Q: What does transition-state theory on r2SCAN+rVV10 give for tetrakis(dimethylamido)zirconium adsorbed on amorphous SiO2 with 4.1 OH/nm² (1.45 nm² supercell) (remark: not checked against measurements; one patch of a glass that a learned potential made; the slab has a lower form)?
A: The Arrhenius Ea for molecular desorption at 250 °C is 1.30 eV, the log10 of the pre-exponential factor for molecular desorption in s⁻¹ at 250 °C is 21.2, the log10 of the rate coefficient for molecular desorption in s⁻¹ at 150 °C is 5.6, the log10 of the rate coefficient for molecular desorption in s⁻¹ at 250 °C is 8.6, the log10 of the rate coefficient for molecular desorption in s⁻¹ at 350 °C is 10.6 and the log10 of the rate coefficient for molecular desorption in s⁻¹ at 450 °C is 12.1.